compound, space group, system, method, remark, result, experiment
In2AlN2As, "Imm2, orthorhombic", -, PET-MAD-S 1.6 (machine-learned potential), -, lowest optical phonon frequency at Γ (imaginary shown as negative) 96.76 cm^-1, -
hafnium titanium oxide (HfTi3O8), "C2/m, monoclinic", +1.2% biaxial strain in the (001) plane, LDA, -, theoretical minimum direct energy gap 1.786 eV, -
Pt3S2Se4, Cm, "+2% uniaxial strain along [001], other dimensions held", GFN1-xTB (tight binding), doubtful: it relaxed to a cell whose proportions differ from the given one's by over 8%, D(E) averaged from about 0.2 eV below to about 0.2 eV above E_F 0.070 states/eV per atom; total energy per atom referenced to zero strain 0.897 meV per atom; longitudinal stress in uniaxial tension (+) or compression (−) 0.774 GPa, -
tantalum niobium phosphide (TaNbP2), "P4/mmm, tetragonal", -, PBEsol, doubtful: it includes the strain energy of another functional's geometry, enthalpy of formation -0.58 eV per atom, -
Sn3C2Ge, P63mc, -0.75% biaxial strain in the (0001) plane, r2SCAN, -, perpendicular strain ε_⊥ along the (0001) normal 0.337 %, -
titanium oxide (TiO2), "P4_2/nmc, tetragonal", on the lattice of HfO2, r2SCAN, -, theoretical bandgap energy 2.15 eV, "unstrained TiO2 (anatase, I41/amd): band gap 3.2 eV"
spinel ZnIn2O4, -, -, PBE, -, volumetric mass density 6.425 g/cm3; average nearest-neighbor distance 2.100 Å; lattice parameter a 9.054 Å; average nearest-neighbor distance at the 6-coordinate In site 2.209 Å, -
Cd6S4SeTe, P3m1, -, MACE-MPA-0 (machine-learned potential), -, cell volume per atom 28.6 Å³ per atom, -
IrMn intermetallic, "P4/mmm, tetragonal", +2.4% biaxial strain in the (001) plane, LDA, -, magnetic moment per atom 0.00 μB per atom, -
Sb2Te2Se, -, "sheet, +2% biaxial strain in its plane", PBEsol, -, average nearest-neighbor distance 2.817 Å; height difference Δz between the highest and lowest atoms 6.480 Å; shortest Se–X distance (X in the first shell) 2.616 Å; distance from Se to its farthest first-shell neighbor 3.144 Å, -
Li3In intermetallic, "Fm-3m, cubic", -, PBE, -, "elastic stiffness constant C44 26.90 GPa; ν_VRH 0.254; v_L (polycrystal) 3.807 km/s; speed of sound (shear waves, polycrystal) 2.186 km/s; Θ_D (elastic) 274.1 K", -
scandium indium aluminum oxide (ScInAl2O6), "P-3m1, trigonal", at 6 GPa, PBEsol, -, m_e* 0.45 mₑ, -